According to HSE06, of the electrons alone, at long wavelengths, monoclinic La3ScO6 (P21/c) has a birefringence of 0.064 and a n of 2.044.